Calculated properties

Task: estimate the EV93 result for Na3Mn2BiO6 [C2] (+0.75% biaxial strain in the (001) plane).
Answer: electron effective mass 1.86 m_e

Q: What does PET-OMat-S (machine-learned potential) give for Co2Pt5Ni3Si5 [R3m] (remark: without LO-TO splitting)?
A: The highest zone-center phonon is 381 cm-1.